Computed values

monoclinic C14H8F12FeP2 (C2/c) | r²SCAN+rVV10 | electrons per atom (filled shells, Fe 3d) 6.7 | band centre from the valence band top (filled shells, Fe 3d) -0.54 eV | electrons per atom (filled shells, C 2p) 2.5 | band centre from the valence band top (filled shells, C 2p) -5.84 eV | electrons per atom (filled shells, P 3p) 2.7 | band centre from the valence band top (filled shells, P 3p) -3.91 eV
monoclinic NiPt8Al2 (C2/m) | r2SCAN | elastic constant (C44) 102 GPa | elastic constant (C55) 50.3 GPa | elastic constant (C66) 94.5 GPa | elastic constant (C15) -16.3 GPa | elastic constant (C25) 5.8 GPa | elastic constant (C35) 15.5 GPa
orthorhombic La5Sn2Ge (Pbam) | r2SCAN | volume 34 Å³ per atom
monoclinic AgRuVO6 (C2/c) | r²SCAN shifted to the HSE06 gap | computed onset above band gap 0.20 eV | onset of direct absorption at 10 per μm 1.29 eV | direct absorption at 589 nm 37 per μm | efficiency of an ideal solar cell 0.5 μm thick by direct absorption 26.2 %